Computed values

SOGGA run on C4NbSiTi2 [P3m1], Ge_C center (next to 3 Si and 1 Ti), 1 in every 16 substituted finished: electronic density of states near the Fermi level (within about 0.4 eV) = 0.342 states/eV per atom
GGA-PBEsol run on Al2CrGa [I4/mmm], Fe_Cr center, 1 in every 8 substituted finished: electronic density of states near the Fermi level (within about 0.4 eV) = 0.341 states/eV per atom, spin polarization ratio near the Fermi energy = -15.30 %, net magnetic moment of the simulation cell (spin only) = 0.129 Bohr magnetons, largest atomic spin magnetic moment = 1.990 Bohr magnetons
HSE run on Au14GeMn [Amm2], neutral Mn_i center, calculated in a cell of 32 atoms finished: electronic density of states near the Fermi level (within about 0.4 eV) = 0.254 states/eV per atom, spin polarization ratio near the Fermi energy = 0.77 %, net magnetic moment of the simulation cell (spin only) = 13.48 Bohr magnetons, largest atomic spin magnetic moment = 4.483 Bohr magnetons
r²SCAN run on MnO4Ti2 [I41/amd], neutral Va_Ti center, calculated in a cell of 28 atoms finished: electronic density of states near the Fermi level (within about 0.4 eV) = 0.347 states/eV per atom, spin polarization ratio near the Fermi energy = 61.51 %, net magnetic moment of the simulation cell (spin only) = 23.85 Bohr magnetons, largest atomic spin magnetic moment = 4.380 Bohr magnetons
vdW-DF2 run on V2Sn2S5Se3 [Pm], As substituting for Se (site 2 of 3), 1 in 6 (remark: doubtful: the cells may differ in a second way, such as a distortion that only some of them made, so their differences needn't come from the stated change) finished: electronic density of states near the Fermi level (within about 0.4 eV) = 0.472 states/eV per atom, spin polarization ratio near the Fermi energy = 50.51 %
r2SCAN+SOC run on Nb2Si4TiW [Pmm2], Ta_W center, 1 in every 4 substituted finished: electronic density of states near the Fermi level (within about 0.4 eV) = 0.462 states/eV per atom
HSE run on beta1-Ni3Si, Cr_Si center, 1 in every 8 substituted finished: electronic density of states near the Fermi level (within about 0.4 eV) = 0.250 states/eV per atom, spin polarization ratio near the Fermi energy = 52.67 %, net magnetic moment of the simulation cell (spin only) = 10.22 Bohr magnetons, largest atomic spin magnetic moment = 3.111 Bohr magnetons
HSE run on MoW3 [Fm-3m], Ta_W center (next to 8 W), 1 in every 24 substituted (remark: doubtful) finished: electronic density of states near the Fermi level (within about 0.4 eV) = 0.354 states/eV per atom
GGA-PBEsol run on Al2C6HfNb7 [P3m1], Hg_Al center (next to 6 Al and 6 Nb), x_Hg = 25% finished: electronic density of states near the Fermi level (within about 0.4 eV) = 0.272 states/eV per atom
HSE run on Pd3Pt12Ru [P4/mmm], Au_Pt center (site 4 of 5), 1 in every 24 substituted finished: electronic density of states near the Fermi level (within about 0.4 eV) = 1.018 states/eV per atom
mBEEF run on Zr4GaC2P [P-6m2] finished: electronic density of states near the Fermi level (within about 0.4 eV) = 0.365 states/eV per atom
SOGGA11 run on CaSrCd2 [R3m] (remark: doubtful) finished: electronic density of states near the Fermi level (within about 0.4 eV) = 0.777 states/eV per atom